Simulation summary

* ordered Mg0.5Zn0.5O in #33: r2SCAN with independent particles and HSE06's gap Abbe number Vd 28.8, polarization anisotropy of the absorption onset 0.03 eV, high-frequency dielectric constant ε∞ in the independent-particle approximation 3.12, theoretical maximum solar cell efficiency for a film 500 nm thick 0.1 %, optical absorption coefficient α at 589 nm 0.00 per μm
* Rh4YGe2(011) slab in #62: DFT (r2SCAN) work function Φ 4.18 eV
* CuAg2SbS4 in #121: Boltzmann equation in r2SCAN (remark: without scattering by electrons) ratio of the largest to the smallest principal lattice thermal conductivity at 300 K calculated with r2SCAN 1.54, smallest principal value of the lattice thermal conductivity tensor at 300 K calculated with the r²SCAN functional 0.67 W/(m K), BTE-calculated mean phonon thermal conductivity κph at 300 K using the r²SCAN functional 0.92 W/(m K)
* Y7Pt2Se2 in Imm2: r2SCAN+rVV10 shear modulus 35 GPa, elastic modulus (E) 91 GPa
* Ag2AsSe3 in Imm2: r2SCAN+rVV10 volumetric mass density 5.80 g/cm3, formation energy ΔEcp relative to the most competing phases 54 meV atom⁻¹, energy of cohesion 2.99 eV/atom, D(EF) 0.48 per eV per atom
* Re2BiO6 in #15: DFT (r2SCAN) total magnetic moment per atom 0.00 μ_B/atom
* ZrMgO3 in #148: hybrid DFT (HSE06) calculated Eg 6.22 eV
* MgHg2Se3 in Imm2: DFT (r2SCAN) high-frequency dielectric constant ε∞ (r2SCAN) 8.19
* Al12Pd7Y2 in #174: a calculation of the electrons' pair interaction (RPA screening on LDA's bands, with Morel-Anderson retardation) Morel–Anderson pseudopotential for 25 meV phonons 0.07
* rock-salt SrTe in #225: strained cells' levels (r2SCAN, without spin-orbit coupling) electron deformation potential 3.7 eV
* ZnBa2TeO6 in #225: DFT (r2SCAN) LTC in the direction of easiest heat flow at 300 K from the phonon Boltzmann equation at the r2SCAN level 4.45 W/(m K)
* SiTe in #36: HSE06+D3 formation energy from the elements -0.02 eV/atom